Within TASK on r²SCAN geometries, the 3C polytype of SiC (F-43m) in which phosphorus substitutes for 0.926% of the silicon atoms (4.5×10²⁰ dopants per cm³) (without spin-orbit coupling, periodic arrangement of neutral dopant atoms, undoped bulk r2SCAN cell dimensions) (remark: the same calculation in HSE06 missed its lab check) is found to have a theoretical doping-induced band gap change between the host-like band edges of -0.021 eV.
F-43m InAs containing 2.8×10²⁰ cm⁻³ of Ge_In defects (1.56% of In sites) (non-SOC calculation, ordered array of charge-neutral dopants, undoped r2SCAN+rVV10 cell parameters) was studied in LAK on r²SCAN geometries (remark: the same calculation in HSE06 missed its lab check), where its theoretical doping-induced band gap change between the host-like band edges equals -0.092 eV.
Within TASK on r²SCAN geometries, GaAs:Bi (F-43m, [Bi] = 1.4×10²¹ cm⁻³, 6.25% of the As sublattice) (without spin-orbit coupling, periodic arrangement of neutral dopant atoms, undoped bulk r2SCAN cell dimensions) (remark: the same calculation in HSE06 missed its lab check) is found to have a theoretical doping-induced band gap change between the host-like band edges of -0.127 eV.
β-Ga2O3 (C2/m) with Sn on 4.17% of the Ga sites (1.6×10²¹ cm⁻³) (periodic array of neutral dopants, site beside 6 O, at the undoped r2SCAN lattice, site symmetry m, no spin-orbit coupling) was studied in TASK on r²SCAN geometries (remark: the same calculation in HSE06 missed its lab check), where its theoretical doping-induced band gap change between the host-like band edges equals -0.142 eV.
Within TASK on r²SCAN geometries, β-Ga2O3 (C2/m) with W on 2.5% of the Ga sites (9.5×10²⁰ cm⁻³) (periodic array of neutral dopants, site beside 6 O, at the undoped r2SCAN lattice, no spin-orbit coupling) (remark: the same calculation in HSE06 missed its lab check; other states lie between the host-like edges) is found to have a theoretical doping-induced band gap change between the host-like band edges of 0.091 eV.
Sb-doped 3C-SiC (F-43m) with 6.25% of the C sites substituted (3.0×10²¹ cm⁻³) (without spin-orbit coupling, periodic arrangement of neutral dopant atoms, undoped bulk r2SCAN cell dimensions) was studied in r2SCAN (remark: the same calculation in HSE06 missed its lab check), where its theoretical doping-induced band gap change between the host-like band edges equals -0.858 eV.
Within r2SCAN, SiC (polytype 4H, P63mc) with 3.8×10²⁰ cm⁻³ of B impurities at 0.781% occupancy of the Si sublattice (uncharged dopants in a regular array, each on a hexagonal site next to 4 carbon atoms, r2SCAN lattice as before doping, 3m symmetry at the dopant, SOC ignored) (remark: the same calculation in HSE06 missed its lab check; another form is close in energy, and other methods may prefer it) is found to have a theoretical doping-induced band gap change between the host-like band edges of -0.054 eV.
Within r2SCAN, Te-doped Si (Fd-3m, 3.9×10²⁰ cm⁻³, 0.781 at.% substitutional Te) (without spin-orbit coupling, periodic arrangement of neutral dopant atoms, undoped bulk r2SCAN cell dimensions) (remark: the same calculation in HSE06 missed its lab check) is found to have a theoretical doping-induced band gap change between the host-like band edges of -0.068 eV.
Within r2SCAN, F-43m InAs containing 5.6×10²⁰ cm⁻³ of Ge_As defects (3.12% of As sites) (non-SOC calculation, ordered array of charge-neutral dopants, undoped r2SCAN+rVV10 cell parameters) (remark: the same calculation in HSE06 missed its lab check) is found to have a theoretical doping-induced band gap change between the host-like band edges of -0.031 eV.
the Ia-3 phase of In$_{2}$O$_{3}$ with tantalum incorporated at 3.12% of its indium sites (9.5×10²⁰ dopants per cm³) (neutral dopant in a periodic supercell, site coordinated by 6 O, undoped r2SCAN lattice parameters, site symmetry 2, without SOC) was studied in r2SCAN (remark: the same calculation in HSE06 missed its lab check; another form is close in energy, and other methods may prefer it), where its theoretical doping-induced band gap change between the host-like band edges equals 0.057 eV.
Within TASK on r²SCAN geometries, F-43m SiGe containing 8.7×10²⁰ cm⁻³ of P_Ge defects (3.7% of Ge sites) (long-range-ordered alloy, regularly spaced neutral dopants, constrained to the pristine r2SCAN cell, no SO coupling) (remark: the same calculation in HSE06 missed its lab check) is found to have a theoretical doping-induced band gap change between the host-like band edges of -0.037 eV.
Within HSE06 on r²SCAN geometries, P-4m2 Si$_{3}$Ge with 12.5% P substitution on the Ge sublattice (1.5×10²¹ cm⁻³) (long-range-ordered alloy, regularly spaced neutral dopants, constrained to the pristine r2SCAN cell, no SO coupling) (remark: this method missed its lab check) is found to have a theoretical doping-induced band gap change between the host-like band edges of -0.073 eV.
InAs:Te (F-43m, [Te] = 1.1×10²¹ cm⁻³, 6.25% of the As sublattice) (non-SOC calculation, ordered array of charge-neutral dopants, undoped r2SCAN+rVV10 cell parameters) was studied in LAK on r²SCAN geometries (remark: the same calculation in HSE06 missed its lab check), where its theoretical doping-induced band gap change between the host-like band edges equals 0.059 eV.
Within r²SCAN on r²SCAN+rVV10 geometries, Ta-doped 2H-MoS$_{2}$ (P63/mmc, 12.5% of Mo sites substituted, 2.3×10²¹ cm⁻³) (layered bulk, neutral dopants in a periodic supercell, undoped r2SCAN+rVV10 lattice parameters, without SOC) (remark: the same calculation in HSE06 missed its lab check) is found to have a theoretical doping-induced band gap change between the host-like band edges of -0.130 eV.
2H-WSe$_{2}$ (space group P63/mmc) with V replacing 2% of the W atoms (3.2×10²⁰ cm⁻³) (layered bulk, neutral dopants in a periodic supercell, undoped r2SCAN+rVV10 lattice parameters, without SOC) was studied in LAK on r²SCAN+rVV10 geometries (remark: the same calculation in HSE06 missed its lab check), where its theoretical doping-induced band gap change between the host-like band edges equals -0.036 eV.
Bi-doped Ge (Fd-3m, 3.12 at.% substitutional Bi, 1.4×10²¹ cm⁻³) (neutral dopants arranged periodically, fixed undoped r2SCAN cell, without spin-orbit interaction, E$_{c}$ evaluated at L) was studied in HSE06 on r²SCAN geometries (remark: this method missed its lab check; the band edge that is followed isn't the host's outermost in this method), where its theoretical doping-induced band gap change between the host-like band edges equals -0.073 eV.
Nb-doped SnO$_{2}$ (P42/mnm, 2.08% of Sn sites substituted, 5.7×10²⁰ cm⁻³) (without spin-orbit coupling, periodic arrangement of neutral dopant atoms, undoped bulk r2SCAN cell dimensions) was studied in r2SCAN (remark: the same calculation in HSE06 missed its lab check; dopant states pin the Fermi level, so the carrier count is an estimate), where its theoretical doping-induced band gap change between the host-like band edges equals 0.065 eV.
Within TASK on r²SCAN geometries, GaAs (F-43m) with S on 3.7% of the As sites (8.1×10²⁰ cm⁻³) (periodic array of neutral dopants, at the undoped r2SCAN lattice, no spin-orbit coupling) (remark: the same calculation in HSE06 missed its lab check) is found to have a theoretical doping-induced band gap change between the host-like band edges of -0.154 eV.
Within LAK on r²SCAN geometries, Si3Ge (P-4m2) with C on 4.17% of the Si sites (1.5×10²¹ cm⁻³) (ordered alloy, periodic array of neutral dopants, site beside 4 Si, at the undoped r2SCAN lattice, site symmetry -42m, no spin-orbit coupling) (remark: the same calculation in HSE06 missed its lab check; another form is close in energy, and other methods may prefer it) is found to have a theoretical doping-induced band gap change between the host-like band edges of -0.044 eV.
2H-MoTe$_{2}$ (space group P63/mmc) with As replacing 2.08% of the Te atoms (5.4×10²⁰ cm⁻³) (layered bulk, neutral dopants in a periodic supercell, undoped r2SCAN+rVV10 lattice parameters, without SOC) was studied in LAK on r²SCAN+rVV10 geometries (remark: the same calculation in HSE06 missed its lab check), where its theoretical doping-induced band gap change between the host-like band edges equals -0.103 eV.
2H-MoTe$_{2}$ (space group P63/mmc) with Nb replacing 3.12% of the Mo atoms (4.1×10²⁰ cm⁻³) (layered bulk, neutral dopants in a periodic supercell, undoped r2SCAN+rVV10 lattice parameters, without SOC) was studied in r²SCAN on r²SCAN+rVV10 geometries (remark: the same calculation in HSE06 missed its lab check), where its theoretical doping-induced band gap change between the host-like band edges equals -0.018 eV.
Within r2SCAN, Si3Ge (P-4m2) with Te on 12.5% of the Ge sites (1.5×10²¹ cm⁻³) (ordered alloy, periodic array of neutral dopants, at the undoped r2SCAN lattice, no spin-orbit coupling) (remark: the same calculation in HSE06 missed its lab check) is found to have a theoretical doping-induced band gap change between the host-like band edges of -0.353 eV.
Within LAK on r²SCAN geometries, Ga-doped Si (Fd-3m, 2.3×10²⁰ cm⁻³, 0.463 at.% substitutional Ga) (without spin-orbit coupling, periodic arrangement of neutral dopant atoms, undoped bulk r2SCAN cell dimensions) (remark: the same calculation in HSE06 missed its lab check) is found to have a theoretical doping-induced band gap change between the host-like band edges of -0.042 eV.
Within TASK on r²SCAN geometries, F-43m SiGe containing 8.7×10²⁰ cm⁻³ of Sb_Si defects (3.7% of Si sites) (long-range-ordered alloy, regularly spaced neutral dopants, constrained to the pristine r2SCAN cell, no SO coupling) (remark: the same calculation in HSE06 missed its lab check) is found to have a theoretical doping-induced band gap change between the host-like band edges of -0.033 eV.